Calculated properties

According to MACE-MPA-0 (machine-learned potential), Al₆Sr₄O₁₂Te sodalite has a volume of 18.6 Å^3/atom. At the rev-vdW-DF2 level, Ti₆P₃Se₄S₂ (No. 12) shows a volume of 18.4 Å^3/atom.